DFT results

| crystal | space group | system | functional | result |
|---|---|---|---|---|
| Al$_{2}$InGaO$_{6}$ | P-3m1, no. 164 | +0.75% uniaxial strain along [0001] | DFT-LDA | effective mass of electrons 0.29 mₑ |
| auricupride (AuCu$_{3}$) | - | - | GGA-PBE | near-Fermi-level density of states (DOS, window half-width ≈ 0.2 eV) 0.313 states/eV per atom; ⟨v$_{F}$⟩ 8.536 10⁵ m/s |
| ScInAlN$_{3}$ | I4mm, no. 107 | - | SevenNet-0 (machine-learned potential) | enthalpy of formation -0.84 eV per atom |
| Al3SbAs2 | P3m1 | -1.5% biaxial strain in the (0001) plane | GGA-PBE | strain perpendicular to the (0001) plane 0.754 % |